Relaxed structures from a DFT study of F on N's site at the threading edge (a-type) dislocation in GaN (P63mc)

They can include metastable forms and reference structures, such as a clean host or a free molecule. Learned potentials proposed many of the starting structures, and made any amorphous part.

The defect in the dipole's cell (FGa340N339, charge -1, net moment 1 μB), relaxed in r2SCAN:
680
Lattice="27.1075 0 -0.0001 1.6682 27.6389 -0.0003 0 0 10.3674" pbc="T T T"
Ga 19.447 0.151 0.003
Ga 22.798 0.163 0.001
Ga 16.062 0.314 0.006
Ga 26.222 0.357 0.003
Ga 2.527 0.548 0.004
Ga 12.664 0.525 0.004
Ga 5.921 0.702 0.004
Ga 9.279 0.696 0.004
Ga 17.824 2.928 0.001
Ga 21.132 2.876 0.001
Ga 24.451 2.931 0
Ga 0.724 3.093 0.002
Ga 14.469 3.087 0.002
Ga 4.145 3.294 0.002
Ga 11.063 3.301 0.002
Ga 7.607 3.467 0.004
Ga 22.769 5.619 -0.001
Ga 18.039 8.429 0
Ga 21.161 8.373 0
Ga 24.293 8.403 0
Ga 27.4 8.522 0.001
Ga 14.955 8.566 0
Ga 3.326 8.732 0.001
Ga 11.944 8.775 -0.001
Ga 25.761 11.253 0
Ga 1.661 11.455 -0.001
Ga 3.073 14.449 0
Ga 12.214 14.5 -0.001
Ga 6.106 14.612 0
Ga 9.177 14.628 -0.001
Ga 1.52 17.163 -0.001
Ga 13.772 17.234 -0.001
Ga 4.561 17.334 0.002
Ga 7.643 17.402 0.002
Ga 10.726 17.366 0.002
Ga 2.947 20.048 0.003
Ga 15.415 19.965 0.002
Ga 6.069 20.147 0.004
Ga 12.331 20.1 0.003
Ga 9.206 20.163 0.004
Ga 4.389 22.843 0.001
Ga 14.077 22.79 0
Ga 7.623 22.907 0.002
Ga 10.849 22.889 0.002
Ga 22.785 24.98 0.008
Ga 19.315 25.161 0.012
Ga 26.295 25.257 0.004
Ga 15.912 25.398 0.002
Ga 2.594 25.453 0.003
Ga 5.946 25.592 0.003
Ga 9.257 25.634 0.003
Ga 12.565 25.566 0.002
Ga 21.248 19.522 0.069
Ga 20.52 22.325 0.081
N 18.037 8.436 1.949
N 21.162 8.376 1.949
N 24.295 8.407 1.949
N 27.404 8.533 1.949
N 14.948 8.581 1.948
N 3.333 8.752 1.941
N 11.932 8.798 1.939
N 6.158 9.158 1.894
N 9.116 9.188 1.89
N 19.645 11.189 1.939
N 22.707 11.164 1.939
N 16.614 11.334 1.941
N 25.754 11.268 1.941
N 1.65 11.476 1.94
N 13.624 11.543 1.94
N 4.584 11.785 1.927
N 10.69 11.822 1.925
N 7.634 11.924 1.921
N 21.184 13.929 1.922
N 24.202 13.999 1.93
N 18.182 14.08 1.932
N 27.191 14.207 1.937
N 15.204 14.303 1.939
N 3.053 14.471 1.937
N 12.227 14.523 1.936
N 6.096 14.628 1.935
N 9.18 14.644 1.935
N 22.674 16.7 1.91
N 19.728 16.785 1.911
N 25.634 16.917 1.924
N 16.78 17.059 1.932
N 1.504 17.183 1.939
N 4.551 17.347 1.942
N 13.78 17.254 1.939
N 7.64 17.411 1.943
N 10.73 17.379 1.942
N 23.924 19.577 1.895
N 18.53 19.774 1.93
N 26.943 19.88 1.942
N 15.446 19.97 1.943
N 2.935 20.053 1.946
N 6.065 20.148 1.949
N 12.339 20.104 1.948
N 9.207 20.165 1.949
N 20.51 22.402 1.937
N 25.028 22.501 1.919
N 17.299 22.604 1.946
N 28.271 22.697 1.946
N 19.451 0.133 1.973
N 22.801 0.139 1.972
N 16.055 0.298 1.969
N 26.225 0.324 1.966
N 2.527 0.516 1.967
N 12.66 0.5 1.968
N 5.92 0.682 1.972
N 9.276 0.679 1.973
N 17.824 2.911 1.967
N 21.133 2.861 1.965
N 24.452 2.908 1.966
N 0.727 3.063 1.966
N 14.465 3.065 1.967
N 4.145 3.262 1.971
N 11.06 3.272 1.971
N 7.606 3.459 1.985
N 19.522 5.618 1.959
N 22.771 5.61 1.959
N 16.261 5.706 1.962
N 26.044 5.683 1.961
N 2.267 5.846 1.965
N 12.949 5.876 1.966
N 5.686 6.12 1.977
N 9.537 6.152 1.977
N 4.394 22.832 1.954
N 14.066 22.782 1.953
N 7.622 22.898 1.956
N 10.844 22.882 1.956
N 22.801 24.959 1.985
N 19.296 25.17 1.973
N 26.308 25.226 1.968
N 2.601 25.425 1.962
N 15.9 25.377 1.963
N 12.558 25.55 1.964
N 5.946 25.572 1.964
N 9.254 25.619 1.965
Ga 22.446 18.527 2.521
Ga 19.951 18.63 2.528
Ga 19.47 1.987 2.595
Ga 22.793 1.994 2.594
Ga 16.111 2.134 2.596
Ga 26.174 2.157 2.596
Ga 2.474 2.349 2.599
Ga 12.723 2.337 2.598
Ga 5.905 2.536 2.602
Ga 9.305 2.535 2.601
Ga 21.143 4.705 2.594
Ga 17.872 4.755 2.594
Ga 24.42 4.751 2.594
Ga 0.638 4.894 2.595
Ga 14.565 4.901 2.594
Ga 4.032 5.093 2.601
Ga 11.183 5.107 2.6
Ga 7.602 5.32 2.638
Ga 16.443 7.546 2.595
Ga 19.581 7.46 2.594
Ga 22.737 7.451 2.594
Ga 25.89 7.522 2.595
Ga 1.903 7.668 2.597
Ga 13.347 7.698 2.596
Ga 4.93 7.88 2.598
Ga 10.342 7.909 2.596
Ga 21.168 10.213 2.592
Ga 24.258 10.243 2.593
Ga 18.089 10.276 2.593
Ga 15.052 10.425 2.593
Ga 27.319 10.372 2.594
Ga 3.221 10.59 2.592
Ga 12.06 10.638 2.59
Ga 6.141 10.95 2.591
Ga 9.141 10.973 2.59
Ga 19.645 13.018 2.586
Ga 22.708 12.991 2.587
Ga 25.75 13.101 2.589
Ga 16.632 13.175 2.588
Ga 1.644 13.316 2.59
Ga 13.65 13.389 2.589
Ga 4.613 13.597 2.593
Ga 10.676 13.632 2.592
Ga 7.642 13.721 2.593
Ga 21.177 15.738 2.575
Ga 24.203 15.821 2.585
Ga 18.186 15.918 2.583
Ga 27.196 16.041 2.588
Ga 15.224 16.151 2.587
Ga 3.07 16.299 2.593
Ga 6.111 16.446 2.594
Ga 12.226 16.35 2.592
Ga 9.179 16.462 2.594
Ga 25.534 18.724 2.585
Ga 16.923 18.899 2.583
Ga 1.439 19.015 2.59
Ga 13.857 19.088 2.589
Ga 4.525 19.175 2.593
Ga 7.641 19.238 2.593
Ga 10.76 19.207 2.592
Ga 18.887 21.601 2.587
Ga 26.743 21.707 2.592
Ga 15.641 21.803 2.584
Ga 2.817 21.881 2.59
Ga 12.433 21.937 2.59
Ga 6.025 21.979 2.591
Ga 9.23 21.998 2.592
Ga 20.964 24.127 2.588
Ga 24.636 24.29 2.598
Ga 17.542 24.422 2.585
Ga 28.064 24.514 2.592
Ga 14.191 24.613 2.59
Ga 4.307 24.662 2.592
Ga 7.61 24.733 2.593
Ga 10.892 24.717 2.592
Ga 22.784 26.847 2.594
Ga 19.381 26.997 2.593
Ga 26.223 27.057 2.594
Ga 15.983 27.208 2.594
Ga 2.532 27.254 2.595
Ga 5.922 27.412 2.595
Ga 12.604 27.391 2.594
Ga 9.266 27.463 2.595
Ga 7.645 8.442 2.72
Ga 23.84 21.267 2.718
N 22.683 18.453 4.448
F 21.275 21.002 4.368
N 16.451 7.541 4.54
N 19.583 7.458 4.542
N 22.736 7.451 4.542
N 25.885 7.521 4.54
N 1.887 7.659 4.536
N 13.368 7.685 4.535
N 4.9 7.855 4.526
N 10.38 7.881 4.524
N 7.65 8.149 4.513
N 21.168 10.201 4.534
N 24.263 10.231 4.535
N 18.084 10.26 4.534
N 15.045 10.403 4.534
N 27.329 10.352 4.534
N 3.235 10.568 4.531
N 12.051 10.615 4.53
N 6.159 10.905 4.509
N 9.129 10.931 4.506
N 19.639 12.999 4.524
N 22.712 12.973 4.524
N 16.614 13.146 4.528
N 25.772 13.073 4.527
N 1.671 13.287 4.53
N 13.63 13.361 4.531
N 4.634 13.57 4.525
N 10.66 13.606 4.524
N 7.645 13.698 4.521
N 21.175 15.726 4.508
N 24.24 15.778 4.515
N 18.157 15.876 4.518
N 27.232 16.005 4.526
N 15.2 16.118 4.529
N 3.094 16.274 4.531
N 12.208 16.327 4.532
N 6.121 16.428 4.531
N 9.174 16.444 4.531
N 19.746 18.571 4.468
N 25.633 18.692 4.509
N 16.842 18.874 4.521
N 1.481 18.997 4.532
N 13.822 19.07 4.534
N 4.542 19.164 4.537
N 7.643 19.23 4.539
N 10.746 19.196 4.538
N 23.8 21.313 4.528
N 18.746 21.61 4.539
N 26.773 21.714 4.546
N 15.6 21.804 4.543
N 2.833 21.886 4.546
N 12.419 21.939 4.546
N 6.029 21.984 4.547
N 9.227 22.001 4.547
N 19.469 2.015 4.56
N 22.799 2.022 4.559
N 16.11 2.167 4.558
N 26.178 2.194 4.557
N 2.476 2.385 4.561
N 12.719 2.372 4.562
N 5.906 2.561 4.571
N 9.302 2.559 4.571
N 21.144 4.72 4.552
N 17.874 4.771 4.553
N 24.421 4.77 4.552
N 0.634 4.92 4.553
N 14.57 4.921 4.554
N 4.029 5.121 4.563
N 11.187 5.133 4.563
N 7.603 5.33 4.596
N 20.973 24.21 4.556
N 24.647 24.33 4.565
N 17.528 24.47 4.556
N 28.068 24.543 4.556
N 14.183 24.638 4.554
N 4.31 24.684 4.555
N 10.888 24.734 4.554
N 7.61 24.75 4.554
N 22.79 26.881 4.569
N 19.38 27.043 4.561
N 26.23 27.101 4.558
N 15.976 27.25 4.559
N 2.536 27.292 4.557
N 5.925 27.44 4.56
N 12.598 27.419 4.561
N 9.264 27.486 4.561
Ga 19.447 0.156 5.186
Ga 22.8 0.166 5.185
Ga 16.056 0.325 5.189
Ga 26.224 0.36 5.187
Ga 2.528 0.55 5.188
Ga 12.661 0.53 5.188
Ga 5.921 0.703 5.188
Ga 9.278 0.698 5.188
Ga 17.823 2.93 5.185
Ga 21.133 2.877 5.184
Ga 24.452 2.932 5.184
Ga 0.725 3.094 5.185
Ga 14.467 3.09 5.185
Ga 4.146 3.295 5.186
Ga 11.062 3.303 5.185
Ga 7.607 3.468 5.187
Ga 19.524 5.625 5.182
Ga 22.769 5.619 5.182
Ga 16.267 5.714 5.18
Ga 26.039 5.696 5.181
Ga 2.26 5.86 5.178
Ga 12.958 5.885 5.176
Ga 5.69 6.144 5.174
Ga 9.536 6.181 5.173
Ga 18.039 8.43 5.183
Ga 21.162 8.373 5.183
Ga 24.292 8.403 5.184
Ga 27.4 8.521 5.185
Ga 14.954 8.566 5.184
Ga 3.327 8.731 5.185
Ga 11.943 8.776 5.183
Ga 6.193 9.102 5.165
Ga 9.09 9.132 5.162
Ga 19.641 11.181 5.182
Ga 22.707 11.157 5.182
Ga 16.607 11.316 5.182
Ga 25.762 11.251 5.184
Ga 1.662 11.453 5.183
Ga 13.617 11.521 5.181
Ga 4.606 11.756 5.179
Ga 10.675 11.794 5.178
Ga 7.638 11.9 5.177
Ga 21.18 13.93 5.178
Ga 24.215 13.975 5.18
Ga 18.169 14.061 5.178
Ga 27.211 14.179 5.18
Ga 15.192 14.279 5.179
Ga 3.074 14.448 5.182
Ga 12.214 14.5 5.182
Ga 6.107 14.612 5.183
Ga 9.177 14.628 5.183
Ga 22.694 16.685 5.161
Ga 19.709 16.779 5.166
Ga 25.662 16.888 5.177
Ga 16.765 17.038 5.176
Ga 1.524 17.162 5.181
Ga 13.77 17.235 5.183
Ga 4.563 17.334 5.185
Ga 7.643 17.402 5.185
Ga 10.725 17.366 5.185
Ga 24.052 19.572 5.156
Ga 18.427 19.778 5.164
Ga 26.989 19.873 5.173
Ga 2.953 20.048 5.184
Ga 15.41 19.966 5.18
Ga 6.072 20.146 5.186
Ga 12.328 20.1 5.185
Ga 9.206 20.163 5.186
Ga 20.407 22.452 5.246
Ga 25.042 22.507 5.185
Ga 17.264 22.633 5.193
Ga 28.283 22.711 5.184
Ga 4.4 22.845 5.186
Ga 14.06 22.794 5.185
Ga 7.625 22.908 5.186
Ga 10.844 22.89 5.186
Ga 22.785 24.988 5.196
Ga 19.298 25.198 5.197
Ga 26.303 25.265 5.188
Ga 15.903 25.408 5.186
Ga 2.599 25.458 5.187
Ga 5.947 25.594 5.187
Ga 9.256 25.636 5.187
Ga 12.561 25.569 5.186
Ga 21.259 19.348 5.298
N 21.133 2.862 7.149
N 24.452 2.908 7.149
N 0.726 3.062 7.149
N 19.522 5.619 7.143
N 22.771 5.61 7.143
N 16.261 5.707 7.145
N 26.044 5.683 7.145
N 2.267 5.846 7.149
N 12.948 5.877 7.149
N 18.038 8.437 7.133
N 21.162 8.377 7.133
N 24.294 8.407 7.133
N 27.405 8.53 7.132
N 14.947 8.581 7.132
N 3.334 8.75 7.125
N 11.931 8.797 7.123
N 6.158 9.157 7.077
N 9.116 9.187 7.073
N 19.645 11.192 7.123
N 22.706 11.166 7.123
N 16.614 11.333 7.125
N 25.756 11.262 7.124
N 1.652 11.471 7.124
N 13.623 11.541 7.124
N 4.585 11.783 7.11
N 10.69 11.821 7.109
N 7.634 11.923 7.105
N 21.184 13.94 7.108
N 24.21 13.986 7.113
N 18.179 14.078 7.115
N 27.198 14.196 7.12
N 15.201 14.299 7.122
N 3.056 14.468 7.12
N 12.226 14.521 7.12
N 6.098 14.627 7.119
N 9.18 14.643 7.119
N 22.698 16.688 7.088
N 19.717 16.801 7.098
N 25.659 16.9 7.112
N 16.765 17.057 7.117
N 1.516 17.181 7.123
N 4.557 17.347 7.125
N 13.773 17.253 7.124
N 7.641 17.411 7.126
N 10.727 17.379 7.126
N 21.277 19.535 7.12
N 24.082 19.543 7.078
N 18.403 19.792 7.101
N 27.006 19.884 7.118
N 15.393 19.979 7.122
N 2.959 20.057 7.128
N 6.072 20.15 7.131
N 12.32 20.108 7.13
N 9.203 20.167 7.132
N 20.494 22.433 7.098
N 25.02 22.494 7.134
N 17.283 22.616 7.143
N 28.271 22.698 7.137
N 4.396 22.834 7.139
N 14.058 22.787 7.14
N 7.622 22.9 7.14
N 10.841 22.884 7.14
N 2.601 25.426 7.146
N 15.895 25.384 7.148
N 5.946 25.573 7.147
N 9.253 25.62 7.149
N 12.556 25.552 7.148
N 19.45 0.136 7.156
N 22.801 0.14 7.156
N 16.051 0.306 7.154
N 26.224 0.323 7.151
N 2.527 0.516 7.151
N 12.658 0.503 7.152
N 5.92 0.683 7.156
N 9.275 0.68 7.157
N 17.824 2.913 7.15
N 14.463 3.068 7.151
N 4.145 3.262 7.154
N 11.06 3.273 7.155
N 7.605 3.46 7.168
N 5.687 6.119 7.16
N 9.537 6.153 7.16
N 22.797 24.962 7.169
N 19.284 25.191 7.16
N 26.306 25.224 7.151
Ga 18.897 21.594 7.731
Ga 19.47 1.989 7.778
Ga 22.793 1.994 7.777
Ga 16.11 2.139 7.78
Ga 26.174 2.157 7.78
Ga 2.474 2.349 7.783
Ga 12.722 2.339 7.782
Ga 5.905 2.536 7.786
Ga 9.305 2.536 7.785
Ga 21.143 4.705 7.777
Ga 17.872 4.756 7.777
Ga 24.42 4.751 7.777
Ga 0.638 4.894 7.779
Ga 14.564 4.902 7.778
Ga 4.032 5.092 7.785
Ga 11.182 5.108 7.784
Ga 7.602 5.32 7.822
Ga 16.443 7.547 7.778
Ga 19.581 7.46 7.778
Ga 22.737 7.451 7.778
Ga 25.89 7.522 7.779
Ga 1.903 7.666 7.781
Ga 13.347 7.698 7.78
Ga 4.931 7.878 7.782
Ga 10.342 7.909 7.78
Ga 21.168 10.214 7.775
Ga 24.257 10.243 7.777
Ga 18.09 10.277 7.776
Ga 15.052 10.425 7.777
Ga 27.321 10.369 7.778
Ga 3.223 10.587 7.776
Ga 12.059 10.637 7.774
Ga 6.142 10.948 7.775
Ga 9.141 10.972 7.774
Ga 19.647 13.023 7.769
Ga 22.707 12.994 7.77
Ga 25.756 13.093 7.774
Ga 16.63 13.174 7.772
Ga 1.65 13.31 7.774
Ga 13.647 13.386 7.773
Ga 4.616 13.595 7.777
Ga 10.675 13.631 7.776
Ga 7.643 13.72 7.777
Ga 21.178 15.76 7.752
Ga 24.221 15.803 7.765
Ga 18.18 15.915 7.762
Ga 27.214 16.028 7.773
Ga 15.215 16.146 7.77
Ga 3.079 16.295 7.776
Ga 12.221 16.348 7.776
Ga 6.114 16.444 7.778
Ga 9.178 16.46 7.778
Ga 22.643 18.487 7.77
Ga 19.789 18.644 7.761
Ga 25.631 18.713 7.773
Ga 16.853 18.905 7.764
Ga 1.476 19.015 7.774
Ga 13.828 19.088 7.774
Ga 4.538 19.175 7.777
Ga 7.642 19.238 7.777
Ga 10.75 19.207 7.777
Ga 23.767 21.233 7.836
Ga 26.738 21.698 7.774
Ga 15.634 21.804 7.768
Ga 2.818 21.882 7.775
Ga 12.428 21.938 7.774
Ga 6.025 21.98 7.776
Ga 9.229 21.998 7.776
Ga 20.945 24.123 7.778
Ga 24.628 24.289 7.781
Ga 17.54 24.429 7.767
Ga 28.062 24.514 7.775
Ga 14.189 24.616 7.773
Ga 4.307 24.663 7.776
Ga 7.61 24.735 7.777
Ga 10.891 24.719 7.776
Ga 22.782 26.848 7.776
Ga 19.377 27.006 7.781
Ga 26.221 27.055 7.778
Ga 15.981 27.211 7.778
Ga 2.531 27.254 7.779
Ga 5.922 27.412 7.779
Ga 12.603 27.392 7.779
Ga 9.265 27.464 7.779
Ga 7.646 8.441 7.904
N 19.469 2.011 9.744
N 22.798 2.02 9.743
N 16.113 2.16 9.744
N 26.177 2.191 9.74
N 2.476 2.384 9.745
N 12.721 2.369 9.746
N 21.144 4.719 9.736
N 17.874 4.77 9.737
N 24.42 4.769 9.736
N 0.634 4.919 9.737
N 14.571 4.918 9.738
N 4.029 5.121 9.747
N 11.187 5.131 9.747
N 16.451 7.54 9.724
N 19.583 7.458 9.726
N 22.736 7.451 9.726
N 25.885 7.521 9.724
N 1.887 7.66 9.72
N 13.368 7.684 9.719
N 4.899 7.855 9.71
N 10.38 7.88 9.708
N 7.649 8.149 9.697
N 21.168 10.201 9.718
N 24.263 10.231 9.718
N 18.084 10.26 9.718
N 15.045 10.403 9.718
N 27.328 10.354 9.719
N 3.234 10.569 9.715
N 12.051 10.615 9.714
N 6.159 10.905 9.693
N 9.129 10.931 9.691
N 19.638 12.998 9.707
N 22.713 12.973 9.707
N 16.615 13.148 9.713
N 25.77 13.076 9.713
N 1.668 13.29 9.715
N 13.631 13.361 9.715
N 4.633 13.57 9.709
N 10.66 13.606 9.708
N 7.645 13.698 9.704
N 21.177 15.722 9.683
N 24.231 15.787 9.697
N 18.163 15.881 9.699
N 27.224 16.012 9.712
N 15.201 16.118 9.714
N 3.091 16.276 9.715
N 12.208 16.327 9.716
N 6.119 16.429 9.715
N 9.174 16.445 9.715
N 22.654 18.459 9.698
N 19.757 18.574 9.697
N 25.609 18.713 9.708
N 16.845 18.874 9.713
N 1.472 19 9.72
N 13.824 19.071 9.722
N 4.537 19.165 9.723
N 7.641 19.23 9.724
N 10.747 19.197 9.723
N 23.608 21.336 9.676
N 18.832 21.574 9.7
N 26.715 21.705 9.729
N 15.631 21.799 9.73
N 2.813 21.885 9.731
N 12.428 21.938 9.731
N 6.024 21.984 9.731
N 9.228 22.001 9.731
N 24.634 24.326 9.747
N 17.542 24.456 9.74
N 28.059 24.538 9.74
N 14.189 24.634 9.738
N 4.306 24.683 9.739
N 7.61 24.75 9.738
N 10.89 24.733 9.738
N 26.226 27.095 9.743
N 15.98 27.242 9.744
N 2.534 27.288 9.742
N 5.924 27.438 9.744
N 12.6 27.417 9.745
N 9.265 27.485 9.745
N 5.906 2.56 9.755
N 9.303 2.558 9.755
N 7.603 5.33 9.78
N 20.995 24.146 9.755
N 22.787 26.876 9.753
N 19.389 27.021 9.75
Ga 6.192 9.103 10.348
Ga 9.09 9.132 10.345
Ga 24.021 19.604 10.332
Ga 24.958 22.486 10.333
Ga 19.524 5.625 10.366
Ga 16.267 5.713 10.364
Ga 26.039 5.696 10.365
Ga 2.259 5.86 10.362
Ga 12.959 5.883 10.36
Ga 5.69 6.144 10.358
Ga 9.537 6.18 10.357
Ga 19.641 11.181 10.365
Ga 22.708 11.157 10.366
Ga 16.608 11.317 10.366
Ga 13.617 11.52 10.365
Ga 4.606 11.757 10.363
Ga 10.675 11.794 10.362
Ga 7.638 11.9 10.361
Ga 21.18 13.927 10.357
Ga 24.212 13.981 10.365
Ga 18.17 14.063 10.362
Ga 27.208 14.184 10.366
Ga 15.192 14.279 10.363
Ga 22.679 16.68 10.362
Ga 19.722 16.772 10.354
Ga 25.649 16.897 10.359
Ga 16.769 17.035 10.359
Ga 18.433 19.768 10.356
Ga 26.979 19.874 10.366
Ga 17.316 22.618 10.363
Ga 28.25 22.704 10.361
